monoclinic IrTe₂ (iridium ditelluride) [C2/m, No. 12] | DFT-r2SCAN | average DOS within approximately ±0.4 eV of the Fermi level: 0.242 states/eV per atom
Ge2SnSiO8 [P1] | DFT-r2SCAN (remark: doubtful: it includes the strain energy of another functional's geometry) | ΔEf: -1.98 eV per atom
rhombohedral ordered Si₀.₅Sn₀.₅ [R3m, No. 160], antimony atom occupying a tin lattice site (site 4 of 5), 20% Sb doping | DFT-PBEsol (remark: doubtful) | average DOS within approximately ±0.4 eV of the Fermi level: 0.332 states/eV per atom
monoclinic MoTeSe [C2/m, No. 12], 2D sheet, 2-layer | rev-vdW-DF2 | electron affinity: 4.11 eV
tetragonal ordered ZnSe₀.₂Te₀.₈ [I4̄, No. 82], (100) surface, d_slab = 18.9 Å | PET-MAD-S 1.6 (machine-learned potential) | γ_surf: 0.64 J/m2
BeCdSn2P4 [I-4], (100) surface, 14.2 Å film | DFT-PBE (remark: doubtful: the gap is so narrow that the bands may be crossed or inverted) | calculated Eg (direct): 0.239 eV
InS [P63/mmc], sheet, 1 layer | PBE+D3(BJ) | valence band maximum below the vacuum level: 6.41 eV
phenacite-type germanium(IV) nitride, (0001) surface, d_slab = 6.2 Å | DFT-HSE06 | calculated energy gap: 2.16 eV
L12 MnPt₃ [Pm3̄m, No. 221], (111) surface, d_slab = 9.1 Å | LDA (VWN) (remark: doubtful: it includes the strain energy of another functional's geometry) | γ_surf: 2.22 J/m2
theta-aluminium oxide, neutral aluminum monovacancy (6-fold site), 30-atom simulation cell | HSE06+D3(BJ)-ATM | calculated largest gap near EF: 4.829 eV | calculated energy gap between occupied and unoccupied states: 0.830 eV | net magnetic moment of the simulation cell (spin only): 3 Bohr magnetons | maximum spin magnetic moment on a single atom: 0.645 Bohr magnetons [lab value: undoped Al2O3 (θ, C2/m): band gap 7.4 eV]
orthorhombic CoPdAs [Pnma, No. 62], (010) surface, d_slab = 3.7 Å | DFT-PBE | workfunction: 4.67 eV
orthorhombic MgCdZnO₃ [Imm2, No. 44] | DFT-PBEsol | bulk elastic modulus: 122 GPa
AlNbCSi [R3m], neutral Si vacancy, 28-atom cell | DFT-r2SCAN | average DOS within approximately ±0.4 eV of the Fermi level: 0.312 states/eV per atom
SnSi7 [P-43m], neutral Sn vacancy, 64-atom cell, Sn-rich | DFT (LDA) (remark: doubtful: it includes the strain energy of another functional's geometry) | formation energy E_f: 3.21 eV
elpasolite Rb₂NaYF₆ | PBEsol0 | calculated largest gap near EF: 9.521 eV | calculated energy gap between occupied and unoccupied states: 9.521 eV
rhombohedral ordered Ga₀.₆Al₀.₄P [R3m, No. 160], (112̄0) surface, d_slab = 5.8 Å | DFT-PBEsol | valence band maximum below the vacuum level: 5.52 eV